formula	symmetry	system	measured	theory	result
ScAu2In	Fm-3m	-	-	r²SCAN	compression modulus 117 GPa
Sc₃Mn₄Ge₄	Immm	-	-	r²SCAN	ΔEf -0.59 eV per atom
chalcopyrite CuAlSe2	I-42d	-	density = 4.7 g/cm³ (chalcopyrite)	r2SCAN+rVV10	mass density 4.83 g cm⁻³; signed distance to the hull of all other phases (positive above) -35 meV atom⁻¹; cohesion energy 4.06 eV per atom
Y5Ir3	P63/mcm	(10-12) surface	-	r²SCAN	E_vac − EF 3.07 eV
SrMg₂Pd	Cmcm	-	-	r²SCAN	shear modulus 18 GPa; Young's modulus 46 GPa
Sb₃AsTe₆	P2₁/m	-	-	r2SCAN+rVV10	ΔEf -0.06 eV per atom
spinel LiTi2O4	Fd-3m	-	-	r²SCAN	critical strain at the ideal tensile strength 28 %; theoretical tensile strength σ_max in the cubic [001] direction 30.3 GPa
ZrTaSe₄	P2/m	-	-	r2SCAN+rVV10	mean discharge potential against lithium with a lower cut-off of 0.05 V 1.19 V; lithium storage capacity with a lower cutoff voltage of 0.05 V 365 mAh/g; volumetric change when discharged against lithium to a 0.05 V cut-off 79 %